At the GGA-PBEsol level, MoAl4 in I4/m shows a density of states within about 0.2 eV of the Fermi level of 0.514 states/eV per atom.
According to GGA-PBEsol, Nb2V2Si3 in C2/m has a density of states within about 0.2 eV of the Fermi level of 0.648 states/eV per atom, a shear modulus (Hill average) of 79.39 GPa, a Young's modulus (Hill average) of 209.2 GPa, a Poisson's ratio (Hill average) of 0.317, a longitudinal speed of sound in a polycrystal of 6.931 km/s and a transverse speed of sound in a polycrystal of 3.585 km/s.
At the PET-OMat-S (machine-learned potential) level, triclinic Pd10SeS7 in No. 1 shows a volume of 17.3 Å³ per atom.
At the HISS level, monoclinic HfZr2SnTe8 in No. 10 shows a calculated band gap of 0.00 eV.
According to MACE-MPA-0 (machine-learned potential), rhombohedral PtPd2Ge4 in No. 166 (remark: without LO-TO splitting) has a top optical phonon of 197 cm⁻¹.
At the OFR2 level, tetragonal TaNbAu6Zn4 in No. 123 shows a density of states within about 0.4 eV of the Fermi level of 0.409 states/eV per atom.
According to MN12-SX, wurtzite-stannite MgCu2SiSe4 has a calculated band gap of 2.24 eV.
At the r²SCAN level, Sc2VAsO8 in Amm2 shows a median energy of the optical transitions of 7.723 eV.
According to rVV10, triclinic C9H7P3 in No. 2 has a hole mass (harmonic mean over directions) of 1.842 m_e.
According to DSH, monoclinic C6H14O5 in No. 5 (external pressure of 3 GPa) has a calculated smallest direct gap of 10.38 eV.
At the MACE-MPA-0+D3(BJ) (machine-learned potential) level, hexagonal Mg4Nb2Se9 in No. 176 (remark: without LO-TO splitting) shows a top optical phonon of 314 cm⁻¹.
According to r²SCAN, Zr2Pd2InP in I-42d (+2.25% biaxial strain in the (100) plane) has a lattice constant c of 12.79 Å, a density of 7.387 g/cm³, a mean distance to the nearest neighbour of 2.670 Å, a shortest distance from Pd to its first shell of neighbours of 2.634 Å, a longest distance from Pd to its first shell of neighbours of 2.781 Å and a strain normal to the (100) plane of -2.321 %.
According to r²SCAN, monoclinic MgSn5Se6 in No. 12 (strained +5.4% in shear between [100] and [010]) has an energy relative to the unstrained cell of 5.305 meV/atom and a shear stress of 1.197 GPa.
According to MACE-MPA-0 (machine-learned potential), monoclinic TbHO2 in No. 11 has a volume of 11.5 Å³ per atom.
According to rVV10, monoclinic C2N2O6S2 in No. 15 (external pressure of 3 GPa) has a mean electron mass of 2.51 electron masses.
According to GGA-PBEsol, orthorhombic Mg2Be3S4Se in No. 44 has a calculated smallest direct gap of 2.469 eV.
According to GGA-PBEsol, BaCdH4F8 in F222 (on the lattice of SrCdH4F8) has a mean electron mass of 0.58 electron masses.
At the r²SCAN level, tetragonal BaZnGa2In in No. 119 shows an energy of formation of -0.45 eV per atom.
At the LAK level, tetragonal TiTaO4 in No. 119 (-0.8% isotropic strain within the (001) plane) shows a density of states within about 0.2 eV of the Fermi level of 0.330 states/eV per atom, a spin polarisation near the Fermi level of 80.92 % and a largest spin moment on one atom of 0.709 μB.
At the HISS level, rhombohedral Pd3Au2AgIn2 in No. 160 shows a density of states within about 0.2 eV of the Fermi level of 0.280 states/eV per atom.
At the r²SCAN level, hexagonal CaPdSb in No. 194 shows a density of states within about 0.2 eV of the Fermi level of 0.849 states/eV per atom.
At the PET-OMat-S (machine-learned potential) level, orthorhombic Ti3Pb in No. 63 shows a lowest optical phonon at the zone centre (negative if imaginary) of 27.12 cm⁻¹.
According to HSE06, tetragonal NbW7 in No. 123 (external pressure of 12 GPa) has a density of states within about 0.2 eV of the Fermi level of 0.316 states/eV per atom.
As measured, unstrained Mn3Sn (phase not stated) has an ordered moment of 3 μB (for Mn, approximate, non-collinear 120 degree order). According to HSE06, cubic Mn3Sn in No. 225 (-4.5% strain applied along the [001] axis) (remark: not the ground state) has a density of states within about 0.2 eV of the Fermi level of 0.554 states/eV per atom, a spin polarisation near the Fermi level of -65.58 % and a largest spin moment on one atom of 4.315 μB.